Formula	Space group	System	Functional	Remark	Result
Sn4Si3C	P3m1	+2.25% biaxial strain in the (0001) plane	GFN1-xTB (tight binding)	-	softest optical mode frequency at q = 0 (negative if unstable) 14.31 cm-1
CsRb3Pd2H8	P-4	-	SOGGA	-	one-third of the trace of the high-frequency dielectric tensor 2.904; polarization-averaged long-wavelength refractive index 1.704; signed birefringence (nε − nω) 0.023
zirconium tin oxide (ZrSn2O6)	P-31m, No. 162	-	LDA+U	without LO-TO splitting	top zone-centre optical mode 709 cm-1
intermetallic Mg2AlSn	I4/mmm, No. 139	-	PET-MAD-S 1.6 (machine-learned potential)	-	elastic modulus C44 19.15 GPa; ν_VRH 0.295; longitudinal sound velocity vl (polycrystalline) 4.678 km s⁻¹; aggregate shear-wave velocity VS 2.524 km s⁻¹; Debye temperature derived from elastic moduli 305.4 K
strontium yttrium silver telluride (SrYAgTe3)	Cmcm, No. 63	-	TASK	-	average electron effective mass 0.61 m_e
Sc6Zn2CO	Fm-3m, No. 225	-	r2SCAN meta-GGA	-	formation enthalpy -1.1 eV/atom
ordered Hg0.75Zn0.25Se0.25Te0.75	Pmm2, No. 25	biaxially strained by +2.4% in the (001) plane, cell otherwise fixed	PET-OMAD-S (machine-learned potential)	-	softest optical mode frequency at q = 0 (negative if unstable) 21.54 cm-1
Bi2SSeTe	P2_1/m, No. 11	-	SCAN	doubtful: it includes the strain energy of another functional's geometry	formation enthalpy -0.3 eV/atom